Calculations on chalcopyrite CdGeP2 in I-42d with HSE06 yield an E<sub>f</sub> of -0.16 eV atom⁻¹. When CdGeP2 (I-42d) is measured, the formation enthalpy is -97.2 kJ/mol. With r²SCAN+rVV10, we obtain for Tl₄PdI₆ in #128 a magnetic moment per atom of 0.00 μB/atom. Calculations on K<sub>2</sub>Ni<sub>2</sub>O<sub>3</sub> in P2<sub>1</sub>/c with r²SCAN+U yield a shear elastic modulus of 30 GPa and an E-modulus of 79 GPa. Calculations on the (0001) surface of LiZnGe in P-6m2 (another cut) with r²SCAN yield a surface energy γ of 0.55 J/m^2. With r²SCAN, we obtain for Sc<sub>2</sub>SbSe in R-3m a compression modulus of 76 GPa. With Boltzmann equation in r²SCAN, we obtain for Al<sub>8</sub>Si<sub>15</sub>As<sub>9</sub> in P-4m2 (temperature: 300) a mean relative phonon linewidth at room temperature (BTE, r2SCAN) of 0.30 % and a wave-like tunneling fraction of the lattice thermal conductivity at room temperature from the Boltzmann transport equation with r2SCAN of 1.00 %. With r²SCAN+rVV10, we obtain for NF3 in P213 a volume of 14.5 Å³ per atom. Calculations on Mg3BiN in Pm-3m (temperature: 300) with Boltzmann equation in r²SCAN+rVV10 yield a lattice thermal conductivity (κ<sub>xx</sub> + κ<sub>yy</sub> + κ<sub>zz</sub>)/3 at room temperature (r2SCAN, BTE) of 6.98 W m⁻¹ K⁻¹, a lowest directional κ<sub>L</sub> at room temperature (r2SCAN, phonon BTE) of 6.98 W m⁻¹ K⁻¹, a lattice thermal conductivity anisotropy ratio κ<sub>max</sub>/κ<sub>min</sub> at room temperature (BTE, r2SCAN) of 1.00, a mean relative phonon linewidth at room temperature (BTE, r2SCAN) of 1.82 % and a wave-like tunneling fraction of the lattice thermal conductivity at room temperature from the Boltzmann transport equation with r2SCAN of 4.37 %. Calculations on Ti<sub>3</sub>NbN<sub>4</sub> in R3m with r²SCAN yield an E<sub>f</sub> of -1.75 eV atom⁻¹. Calculations on Li<sub>3</sub>ScTiV<sub>3</sub>Co<sub>5</sub>Ge<sub>5</sub> in P1 with r²SCAN+rVV10 yield a volume of 12.6 Å³ per atom. With r²SCAN, we obtain for Ba<sub>4</sub>Pb<sub>2</sub>Mg<sub>11</sub>F<sub>34</sub> in P-1 an E<sub>f</sub> of -3.78 eV atom⁻¹. With r²SCAN, we obtain for CsAsP₂O₇ in #5 a volume of 17.3 Å³ per atom. Calculations on In<sub>6</sub>TeO<sub>12</sub> in R-3 (temperature: 900, bands: hse06, carriers: electrons, doping: 19) with AMSET without the carriers' screening of phonons (r²SCAN's bands fitted to HSE06's, with spin-orbit coupling) yield a μ<sub>n</sub> at 900 K from AMSET of 21 cm2/V·s, an electron drift mobility along the second-best axis at T = 900 K from AMSET of 21 cm2/V·s, a fraction of electron scattering due to polar phonons in the pure crystal at 900 K of 99 %, a 1/τ<sub>POP</sub> (electrons, pure crystal, 900 K) of 335.4 per ps, an AMSET-calculated mobility at 900 K for an electron concentration of 10¹⁹ cm⁻³ of 19 cm2/V·s and an electrical conductivity at an electron concentration of 10¹⁹ cm⁻³ and 900 K (AMSET) of 31 S/cm. With r²SCAN, we obtain for Cu<sub>2</sub>MgS<sub>3</sub> in Cc a width of the transparency window above the lowest plasmon of 0.08 eV, a width of the spectral range with hyperbolic behavior of 0.00 eV, a chroma in the L*a*b* color space of 53, a CIE L* of 54, an a* value of 32 and a yellowness (b*) of 42. Calculations on RbLiMg<sub>5</sub>Zn<sub>2</sub>Te<sub>8</sub> in C2 with r²SCAN yield a volume of 38.8 Å³ per atom. Calculations on Li16Cu5Ge5Te3 in R3m (wavelength: 633, thickness: 10) with r²SCAN yield a minimum plasma energy over polarizations of 0.25 eV, a second-highest principal plasma energy divided by the highest of 1, a width of the transparency window above the lowest plasmon of 0.24 eV, a power reflection coefficient at 633 nm of 37 %, a −ε′/ε″ (633 nm) of 0.60 and a CIE L* of 42. Calculations on CaPb3Te4 in Pm-3m with r²SCAN+rVV10 yield an E<sub>f</sub> of -0.84 eV atom⁻¹. Calculations on NaReO<sub>4</sub> in I4<sub>1</sub>/a with r²SCAN+rVV10 yield a shear elastic modulus of 19 GPa and an E-modulus of 50 GPa. With HSE06, we obtain for NaBeB<sub>3</sub>O<sub>6</sub> in Pna2<sub>1</sub> a computed band gap of 7.18 eV. With r²SCAN+rVV10, we obtain for Sr3P2 in I-42d an E<sub>f</sub> of -1.27 eV atom⁻¹. When Sr3P2 (phase not stated) is measured, the formation enthalpy is -152 kcal/mol (298 K). With r²SCAN, we obtain for ZrIBr in Pnnm (spin polarisation off) a density ρ of 5.59 g cm⁻³ and a cohesive energy of 4.00 eV atom⁻¹. Calculations on SrCaTi<sub>2</sub>O<sub>6</sub> in R3 with r²SCAN yield a volume of 11.7 Å³ per atom. Calculations on GdFeNi<sub>4</sub>(221) surface in Cmmm with r²SCAN yield a vacuum work function of 3.88 eV. With r²SCAN+rVV10, we obtain for Ga<sub>2</sub>BiSb in I-42d a shear elastic modulus of 30 GPa and an E-modulus of 75 GPa.